NaTbTe$_2$ (R$\bar{3}$m) was studied in MACE-MPA-0 (machine-learned potential), where its ΔH$_f$ equals -1.4 eV/atom.

Within LDA, InB$_6$N$_4$P$_3$ (Imm2) (remark: doubtful: it includes the strain energy of another functional's geometry) is found to have a ΔH$_f$ of -0.5 eV/atom.

Ga$_8$Te$_5$Se$_3$ (Pm) (ordered, space group Pm, 36% unlike pairs) was studied in PBEsol+D3(BJ) (remark: doubtful: it includes the strain energy of another functional's geometry), where its ΔH$_f$ equals -0.3 eV/atom.

BaSrPCl (R3m) was studied in optB88-vdW, where its ΔH$_f$ equals -2.0 eV/atom.

Within PET-OMat-S (machine-learned potential), Ni$_2$Cu$_2$InSn (P$\bar{6}$m2) is found to have a ΔH$_f$ of 0.0 eV/atom.

Zr$_6$SiP$_2$ (P$\bar{6}$2m) was studied in r2SCAN, where its ΔH$_f$ equals -1.0 eV/atom.

Within r2SCAN, AgHoO$_2$ (R$\bar{3}$m) (remark: not the ground state) is found to have a ΔH$_f$ of -2.4 eV/atom.

Within PBEsol, ScNiNS (P4/mmm) is found to have a ΔH$_f$ of -0.9 eV/atom.

Within HSE06, Pb$_3$ZnHg$_2$Te$_6$ (Cmmm) (remark: doubtful: it includes the strain energy of another functional's geometry) is found to have a ΔH$_f$ of -0.3 eV/atom.

Within PET-OMat-S (machine-learned potential), Zr3Nb2Se10 (C2/m) (remark: doubtful: it includes the strain energy of another functional's geometry) is found to have a ΔH$_f$ of -1.1 eV/atom.

Within mBEEF, MoCo$_4$Ga$_3$ (I4/mmm) (remark: doubtful: it includes the strain energy of another functional's geometry) is found to have a ΔH$_f$ of -0.3 eV/atom.

PbZn$_3$Se$_2$Te$_2$ (Pmm2) was studied in PBEsol, where its ΔH$_f$ equals -0.4 eV/atom.

Within WC, Sc$_2$InSbO$_6$ (R3) is found to have a ΔH$_f$ of -2.6 eV/atom.

C10H10F2CdN6O2 (P-1) was studied in LDA (remark: doubtful: it includes the strain energy of another functional's geometry), where its ΔH$_f$ equals -0.5 eV/atom.

Within SCAN+rVV10, Sr$_2$Bi$_2$O$_7$ (C2/m) is found to have a ΔH$_f$ of -1.7 eV/atom.

Within MS-B86bl, Co$_2$B$_3$ (P6$_3$/mmc) is found to have a ΔH$_f$ of -0.1 eV/atom.

Within r2SCAN, GeBi$_2$Se$_2$Te$_2$ (R$\bar{3}$m) is found to have a ΔH$_f$ of 0.0 eV/atom.

hexagonal Ga2Co3Nd (P6/mmm) was studied in PBE, where its ΔH$_f$ equals -0.3 eV/atom.

Within PET-OMAD-S (machine-learned potential), ScHfP$_2$ (P4/mmm) is found to have a ΔH$_f$ of -1.5 eV/atom.

Sc$_4$PdAg$_3$ (P4/mmm) was studied in rev-vdW-DF2 (remark: doubtful: it includes the strain energy of another functional's geometry), where its ΔH$_f$ equals -0.4 eV/atom.

Ti$_4$S$_2$Se$_5$Te (P3m1) was studied in r2SCAN+D3(BJ), where its ΔH$_f$ equals -1.3 eV/atom.

Within r2SCAN, PbSnCdSe$_3$ (Imm2) is found to have a ΔH$_f$ of -0.6 eV/atom.

Within LDA, Ca$_2$FeO$_3$Br (P4/nmm) (remark: not the ground state; doubtful: it includes the strain energy of another functional's geometry) is found to have a ΔH$_f$ of -2.5 eV/atom.

Within HSE06, MgSiS3 (C2/c) (remark: doubtful: it includes the strain energy of another functional's geometry) is found to have a ΔH$_f$ of -1.0 eV/atom.

Sc$_2$Rh$_4$ZnAl (P4/mmm) was studied in HSE06, where its ΔH$_f$ equals -1.2 eV/atom.

Within SCAN+rVV10, Ir$_4$HgAl$_3$ (P4/mmm) is found to have a ΔH$_f$ of -0.6 eV/atom.

Ba$_2$Pd$_4$AuSb$_3$ (P$\bar{4}$m2) was studied in HSE06, where its ΔH$_f$ equals -0.9 eV/atom.

Within PBEsol, NaZnPbSb (F-43m) is found to have a ΔH$_f$ of 0.0 eV/atom.

Within MACE-MPA-0 (machine-learned potential), HfMn3Li8 (P3m1) (remark: not the ground state) is found to have a ΔH$_f$ of 0.4 eV/atom.

V2InO6 (C2/m) was studied in r2SCAN, where its ΔH$_f$ equals -2.4 eV/atom.

Within HSE06, Ca3FeNb2O9 (P-3m1) (remark: doubtful: it includes the strain energy of another functional's geometry) is found to have a ΔH$_f$ of -2.7 eV/atom.

Within PBEsol, RhPd (I4$_1$/amd) is found to have a ΔH$_f$ of 0.1 eV/atom.